revM06 gives Sc2TiVO6 in #146 (remark: not the ground state) a calculated widest gap near the Fermi level of 3.687 eV, a calculated gap between filled and empty levels of 3.687 eV and a largest spin moment on one atom of 2.615 μB.

r2SCAN predicts that Pd3B2 in #167 has a volume of 11.9 Å³ per atom.

r²SCAN+rVV10 gives a sheet of MoSTe in #44 (2 layers) a mean distance to the nearest neighbour of 2.505 Å, a height between the outermost atoms of 10.76 Å and a mean spacing of the layers of 6.984 Å.

GAM gives Sc5Bi4Te in #87 (remark: doubtful: it includes the strain energy of another functional's geometry) an energy of formation of -0.22 eV per atom.

r²SCAN+rVV10 predicts that Au substituting for Pt in BaSrPt in F-43m (1 in 8) (remark: doubtful) has a net spin moment of the cell of 0.500 μB and a largest spin moment on one atom of 0.047 μB.

rev-vdW-DF2 gives the Sb_Ge defect in A15 Mo3Ge in #223 (1 in 8) (remark: doubtful: it includes the strain energy of another functional's geometry) a substitution energy of 1.17 eV.

GAM predicts that the (001) surface of AgSn2Bi in Cmcm (12.8 Å film) has a work function of 3.96 eV.

PBEsol+SOC predicts that Co substituting for Ta (4-fold site) in Ta5B2P in Fmmm (1 in 20) has a density of states within about 0.4 eV of the Fermi level of 0.306 states/eV per atom, a net spin moment of the cell of 0.570 μB, a largest spin moment on one atom of 0.504 μB and a largest orbital moment on one atom, in size of 0.074 μB.

SevenNet-l3i5 (machine-learned potential) gives the (010) facet of RbSbF3Br in #2 (20.4 Å film) a surface energy of 0.11 J/m².

r2SCAN gives the (101) surface of Nb4GaSb2 in I4/mcm (11.2 Å film) a work function of 3.99 eV.

r²SCAN+D3(BJ)-ATM+SOC predicts that the P_C defect (site 1 of 8) in Zr3NbSi4C8 in #6 (1 in 16) has a density of states within about 0.4 eV of the Fermi level of 0.259 states/eV per atom.

HSE06 predicts that the (11-20) facet of La3Pd2Ag in #167 (11.5 Å film) has a work function of 2.53 eV.